Calculated properties

Within ωB97M-V without VV10//ωB97X-D3(BJ), gaseous Re(OH)4 (name: tetrahydroxorhenium) (remark: not checked against measurements) is found to have a mean static electronic polarizability of 9.49 Å³.

A N substitutional on O in cuprite Cu2O (charge -1, Td symmetry, local vibrational mode: the only one, 3-fold degenerate) was studied in PBEsol at r2SCAN's lattice (remark: its lab check passed, but had no case like this), where its harmonic wavenumber equals 693 cm-1.

A Cl atom (bonded to Al and 2 Ni of the surface) of reacted GeCl4 (split into Cl3Ge (on Al and Ni) and Cl (on Al and Ni)) on bare NiAl(110) (coverage 1.08 per nm²) was studied in r2SCAN ΔSCF on r2SCAN+rVV10 geometries (remark: its lab check passed, but had no case like this; other products may be lower), where its core-level Cl 2p3/2 binding energy (from the Fermi level, calibrated to one measured line) equals 198.88 eV.

An O atom (bonded to 2 Ga and 1 Zn at 1.82 to 2.11 Å) in amorphous In-Ga-Zn-O (In:Ga:Zn = 1:3:2) (defect-free, quenched sample 2) was studied in r2SCAN with semicore states (remark: such values missed their lab check; a learned potential made the glass), where its quadrupole coupling C_Q of ¹⁷O equals 5.94 MHz.

Mo((CH3)3CN)2(N(CH3)2)2 adsorbed on Mo(110) precovered with 24.0 B per nm² (1.75 nm² cell) was studied in r2SCAN+rVV10//rev-vdW-DF2 (remark: the same calculation in rev-vdW-DF2 missed its lab check on clean surfaces; the search may have missed a lower arrangement of the layer), where its adsorption energy (negative if bound) equals -4.10 eV.

A La substitutional on Be in bromellite (BeO) was studied in DD-RSH-CAM (remark: this charge state isn't settled), where its distance from the La atom to its nearest neighbour, O (charge -1) equals 2.21 Å, its displacement of the La atom from the lattice site (charge -1) equals 0.24 Å, its distance from the La atom to its nearest neighbour, O (charge -2) equals 2.19 Å, its displacement of the La atom from the lattice site (charge -2) equals 0.35 Å, its distance from the La atom to its nearest neighbour, O (charge -3) equals 2.21 Å and its displacement of the La atom from the lattice site (charge -3) equals 0.34 Å.

Within HISS, H_i at the Si3N4/Al0.25Ga0.75N interface for both polarities of Al0.25Ga0.75N (1.4 Å into the amorphous Si3N4 from interface 1, the metal face, (0001), of Al0.25Ga0.75N against Si3N4, bonded to 1 N at charge +1, bonded to 1 Si at charge -1, Fermi level at the VBM of Al0.25Ga0.75N, against H2 molecules) (remark: one site in one model; the defect moves or rebonds away from this site; not checked against measurements) is found to have a formation energy (charge -1) of 3.83 eV.

Within HSE06 on r2SCAN geometries, a Ga atom (bonded to 5 O; 3.88 Å from the defect) at an O vacancy (charge 0; the missing O was bonded to 3 In and 1 Zn; nearest metals In at 1.3 Å, In at 2.1 Å, Zn at 2.2 Å, In at 2.9 Å and Ga at 3.0 Å) in amorphous InGaZnO4 (a-InGaZnO4) (remark: such values missed their lab check; a learned potential made the glass) is found to have a quadrupole coupling C_Q of ⁷¹Ga of -23.9 MHz.

An O atom (bonded to 2 Hf at 2.08 to 2.14 Å and 1 Ti at 2.08 Å; 2.5 Å from the defect's centre; 2.0 Å into the monoclinic HfO2(010) from the electrode's outer plane) at an O vacancy (2.0 Å into the monoclinic HfO2(010) from the electrode's outer plane) in a stack of monoclinic HfO2(010) between TiN(001) electrodes with 3.7 more O per nm² was studied in DFT-r2SCAN (remark: one small model of the interface; a lower structure may be missing), where its Bader charge of O (ground state) equals -1.34 e and its gain of electrons on the atom with a core hole (in the bands within about 1 eV of the Fermi level) equals 0.00.

the gas-phase silylation Al(CH3CH(CH3)O)(CH3)2 + Si2H6 → Al(CH3CH(CH3)O)(SiH3)(CH3) + SiH3CH3 was studied in ωB97X-D3(BJ), where its activation entropy at 298 K and 1 bar (from separated reactants, singlet path) equals -207.9 J/(mol K) and its zero-point contribution to the activation enthalpy (from separated reactants, singlet path) equals 12.2 kJ/mol.

Within harmonic transition-state theory on optB88-vdW//rev-vdW-DF2, the fragmentation of surface-bound CH2CC into surface-bound CH2C and a carbon adatom on the (001) face of beta-Mo2N terminated by molybdenum and nitrogen (remark: the same calculation in rev-vdW-DF2 missed its lab check on barriers) is found to have a log10 of the backward rate constant in s⁻¹ (300 °C, per site at unit coverages) of -6.5.

Within PBE0-D3(BJ)//ωB97X-D3(BJ), gaseous Ti(NEt2) (name: (diethylamido)titanium) (remark: not checked against measurements; a ground state's spin is unsure; not a one-electron transition, so may not be a spectrum's first strong band) is found to have a vertical ionization energy of 5.76 eV.

Within ωB97M-V//r2SCAN+rVV10, CO2 on H-terminated Si(111), all top-layer Si dangling bonds capped by H (coverage 0.87 per nm², intact) (remark: not checked against measurements) is found to have an adsorption energy (negative if bound) of -0.15 eV.

Within PBEsol on HSE06 geometries, interstitial H (charge +1; 1.0 Å into the amorphous HfO2 from the SiO2/HfO2 interface nearest the channel's lower face; nearest its centre are H at 0.0 Å, O at 1.0 Å and O at 1.9 Å) in a stack of HfO2/SiO2 on Si(110) (remark: atoms' shifts narrowly missed their lab check; one small model of the interface) is found to have an initial-state O 1s binding-energy shift caused by the defect (one atom 2.8 Å from the defect's centre) of 0.37 eV, an initial-state O 1s binding-energy shift caused by the defect (one atom 2.9 Å from the defect's centre) of 0.36 eV, an initial-state Si 2p binding-energy shift caused by the defect (one atom 2.9 Å from the defect's centre) of 0.22 eV, an initial-state Si 2p binding-energy shift caused by the defect (one atom 3.0 Å from the defect's centre) of 0.42 eV, an initial-state O 1s binding-energy shift caused by the defect (one atom 3.0 Å from the defect's centre, the lower in value of 2 sorts there) of 0.28 eV and an initial-state O 1s binding-energy shift caused by the defect (one atom 3.0 Å from the defect's centre, the higher in value of 2 sorts there) of 0.34 eV.

gaseous Y(nacnac)3 (nacnac: N,N'-dimethyl-2,4-pentanediiminato) was studied in PBE0-D3(BJ), where its dipole moment equals 0.24 D, its HOMO energy equals -4.97 eV, its computed HOMO-LUMO gap equals 4.36 eV, its zero-point energy equals 1521.7 kJ/mol, its standard entropy at 298 K equals 879 J/(mol K) and its harmonic wavenumber of the strongest infrared band equals 1619 cm-1.

Within DFT-r2SCAN, an interstitial Ni atom in wurtzite GaN (in its lowest form at each charge) (remark: not checked against measurements) is found to have a lowest principal value of the elastic dipole (positive if it expands the crystal) (charge +1, Fermi level at the valence band top) of 14.0 eV, a middle principal value of the elastic dipole (positive if it expands the crystal) (charge +1, Fermi level at the valence band top) of 14.6 eV and a highest principal value of the elastic dipole (positive if it expands the crystal) (charge +1, Fermi level at the valence band top) of 16.2 eV.

WCl5 adsorbed on a full inhibitor layer of aniline (bound by aniline + OH* → C6H6N* + H2O; 4.5 per nm²), less one molecule per cell, on amorphous Al2O3 with 7.2×10¹⁴ OH/cm² (1.11 nm² cell) was studied in r2SCAN+rVV10 (remark: not checked against measurements; one patch of a glass that a learned potential made; the slab has a lower form), where its molecular adsorption energy (negative if bound) equals -0.68 eV.

An inhibitor layer of hexamethyldisilazane (bound by SiMe3(NHSiMe3) → Si2C6H18N* + ½ H2) on bare W(110) (1.48 nm² cell, 0.7 molecules per nm²) was studied in r2SCAN+rVV10, where its fraction of the surface covered by the molecules' van der Waals spheres equals 0.34, its diameter of the widest opening equals 6.7 Å and its mean height of the molecules' top atoms above the surface equals 6.0 Å.

the He + Na system (two neutral atoms in free space) (lowest electronic state found, spin-unrestricted) was studied in scalar-relativistic r2SCAN, where its net number of unpaired spins (2 Å apart) equals 1, its net number of unpaired spins (2.2 Å apart) equals 1, its net number of unpaired spins (2.4 Å apart) equals 1, its net number of unpaired spins (2.6 Å apart) equals 1, its net number of unpaired spins (2.8 Å apart) equals 1 and its net number of unpaired spins (3 Å apart) equals 1.

Within one-shot HSE06 on r2SCAN+rVV10 orbitals and geometries, an unsupported (001) nanosheet comprising 5 cationic layers of m-Hf0.5Zr0.5O2 (P21/c) (Hf and Zr in alternate planes, bare) (remark: not checked against measurements) is found to have a surface energy (mean of both faces) of 1.54 J/m2, an energy relative to the bulk monoclinic (P21/c) phase of 510.8 meV per cation and an energy of the crystal that it was cut from relative to the bulk monoclinic (P21/c) phase of 0.1 meV per cation.

Within transition-state theory on r2SCAN+rVV10, the reaction P=O + HF → P(F)-OH of one molecule with one P=O bond in borophosphosilicate glass with three B and two P to 14 Si (modelled as Si28B6P4O75) (at one 1.45 Å bond picked as typical, with the attacked P bonded to O at 1.45, O at 1.57, O at 1.57 and O at 1.58 Å, and the double bond's O to P at 1.45 Å, the 1st of 2 such) (remark: not checked against measurements; the glass is a bond-switching model; no tunnelling or back reaction) is found to have a log10 of the prefactor in s⁻¹ (including the zero-point term, 25 °C) of 12.5, a log10 of the rate constant in s⁻¹ (once the molecule is beside the bond, 400 °C) of 4.9, a log10 of the rate per bond in s⁻¹ (in equilibrium with the gas at 1 bar, 400 °C) of 3.1, a log10 of the prefactor in s⁻¹ (including the zero-point term, 400 °C) of 12.2, a log10 of the rate constant in s⁻¹ (once the molecule is beside the bond, 900 °C) of 7.9 and a log10 of the rate per bond in s⁻¹ (in equilibrium with the gas at 1 bar, 900 °C) of 4.2.

Within DFT-r2SCAN, wurtzite AlN doped with 16.7% Y on the cation sites ((0001) film at -2% biaxial strain, one quasi-random Al40Y8N48 cell, single domain) (remark: not checked against measurements) is found to have an elastic constant C11 of 338 GPa, an elastic constant C12 of 157 GPa, an elastic constant C13 of 123 GPa, an elastic constant C33 of 329 GPa and an elastic constant C44 of 85 GPa.

The band of the Si-N stretch of NH2 bonded to Si (mixed with the bend of CH bonded to two C and Hf; motion of the slab's own bonds; one mode per cell) at the reacting site after the step N-H* + Hf(MeCp)2Me(OMe) → N-Hf(MeCp)2(OMe)* + CH4 on β-Si3N4(0001) with 6.0 NH2 and 6.0 NH per nm² (1.5 nm² cell) was studied in DFT-PBEsol (remark: such values missed their lab check in r2SCAN+rVV10; the product may have lower forms), where its harmonic wavenumber equals 824 cm-1.

the reaction MoCl* + H* → Mo* + HCl* on Si-terminated Mo3Si(110) was studied in rev-vdW-DF2, where its Mo-Cl distance in the transition state (breaking bond) equals 3.96 Å, its Cl-H distance in the transition state (forming bond) equals 1.31 Å, its magnitude of the transition state's imaginary frequency (rigid slab) equals 29 cm-1, its net Bader charge on the adsorbate in the transition state equals 0.14 e and its zero-point correction to the forward barrier equals -0.03 eV.

Within r2SCAN+rVV10, MeOH adsorbed on hydroxylated rutile SnO2(110), with 4.7 terminal OH and 4.7 bridging OH per nm² (coverage 0.78 per nm², intact) is found to have a net Bader charge on the adsorbate of 0.01 e and a vacuum level shift on adsorption of 0.07 eV.

Within DD-PBE0 on HSE06 geometries, a pair made of a Cu substitutional on Zn and an interstitial H atom in wurtzite OZn (P63mc, No. 186) (charge +1, spin 1/2, about Cs symmetry, nucleus: H with 1 O at 0.96 Å and 1 Cu at 1.99 Å, part of the defect, 1.99 Å from the atom with the most spin) is found to have an isotropic ¹H hyperfine coupling a of 0.93 MHz, an axial ¹H hyperfine coupling b (A∥ = a + 2b) of 5.81 MHz and a net spin on the atom (in its Voronoi cell) of -0.008 electrons.

wurtzite GaN with Gd on 33.3% of the cation sites ((0001) film at -2% biaxial strain, one quasi-random Ga32Gd16N48 cell) was studied in DFT-r2SCAN (remark: the same calculation in r2SCAN+rVV10 missed its lab check), where its optical permittivity perpendicular to c equals 6.20 and its optical permittivity along c equals 6.28.

Within HSE06-D3(BJ)//r2SCAN+rVV10 with a ωB97M-V cluster correction, the reaction BCl3 → BCl2* + Cl* (dissociative adsorption) on bare α-quartz SiO2(0001), closed by siloxane bridges (1.44 nm² cell) (remark: not checked against measurements; may be largely strain) is found to have a reaction energy (from the separated reactants to the product) of 2.60 eV.

Within DFT-r2SCAN, the face-centred cubic Rh(111) contact with a 7-atomic-layer rocksalt-structure TaN(111) interlayer, Ta-terminated (listed from the bottom up, matched at 4:3:4 surface cells, strained by up to 0.1%, each crystal's close-packed rows turned from the last one's by 30° then 30°, the two leads aligned) (remark: an idealized interface) is found to have an interlayer spacing (between the TaN and the upper Rh) of 2.16 Å, a shortest N-Rh distance (between the TaN and the upper Rh) of 3.53 Å and a shortest Ta-Rh distance (between the TaN and the upper Rh) of 2.41 Å.

An O atom (bonded to 3 In and 1 Ga; 3.06 Å from the defect) at an O vacancy (charge 0; the missing O was bonded to 2 In and 1 Ga; nearest metals Ga at 1.6 Å, In at 1.8 Å, In at 1.9 Å, In at 3.1 Å and Ga at 3.3 Å) in amorphous In-Ga-Zn-O (In:Ga:Zn = 4:2:3) was studied in LAK on r2SCAN geometries (remark: such values missed their lab check; a learned potential made the glass), where its quadrupole coupling C_Q of ¹⁷O equals -2.83 MHz.

Within DFT-HSE06, Zn-Ti co-doped wurtzite Al0.75Sc0.25N with 8.33% Zn and 8.33% Ti on the cation sites (stress-free, one quasi-random Al28Sc12Ti4Zn4N48 cell) is found to have a static permittivity perpendicular to c (at fixed strain) of 9.85 and a static permittivity along c (at fixed strain) of 13.87.

Within optB88-vdW//rev-vdW-DF2, the NH3* + I* → NH2* + HI* step on the (100) surface of CoSi with mixed Co/Si termination (remark: the same calculation in rev-vdW-DF2 missed its lab check) is found to have an activation barrier from the separately adsorbed reactants of 1.37 eV.